Computed values

## 2H-CSi, (10-10) facet, 5.3-Å-thick slab passivated with hydrogen
LDA results
remark: doubtful: it includes the strain energy of another functional's geometry
E_surf with the bulk solid and H2 molecules as reference states: -0.100 J/m2

## trigonal Ge3Si2Sn [P3m1], (11-20) facet, 6.1-Å-thick slab passivated with hydrogen
PBE results
E_surf with the bulk solid and H2 molecules as reference states: 0.217 J/m2

## rhombohedral ordered Si0.5Ge0.25Sn0.25 [R3m], (11-20) facet, 8.2-Å-thick slab passivated with hydrogen
MACE-MPA-0 (machine-learned potential) results
E_surf with the bulk solid and H2 molecules as reference states: 0.141 J/m2

## zinc-blende Sn0.5Ge0.5, (110) facet, 8.8-Å-thick slab passivated with hydrogen
SevenNet-0 (machine-learned potential) results
E_surf with the bulk solid and H2 molecules as reference states: 0.206 J/m2

## hexagonal diamond Sn, (0001) facet, 3.8-Å-thick slab passivated with hydrogen
LDA results
E_surf with the bulk solid and H2 molecules as reference states: 0.319 J/m2

## hexagonal ordered Ge0.75Si0.25 [P6_3mc], (10-10) facet, 6.9-Å-thick slab passivated with hydrogen
PBEsol results
E_surf with the bulk solid and H2 molecules as reference states: 0.284 J/m2

## SnSi2 [I41/amd], (101) surface, 8.0 Å film, hydrogen-capped
AM05 results
remark: doubtful: it includes the strain energy of another functional's geometry
E_surf with the bulk solid and H2 molecules as reference states: 0.138 J/m2

## 4H-Ge [P63/mmc], (0001) surface, 13.4 Å film, hydrogen-capped
MS2 results
remark: doubtful: it includes the strain energy of another functional's geometry
E_surf with the bulk solid and H2 molecules as reference states: 0.223 J/m2